Simulation summary

Task: estimate the GGA-PBEsol result for Mg3Au2InGe3 (Cm, #8).
Answer: average volume per atom 20.1 Å3/atom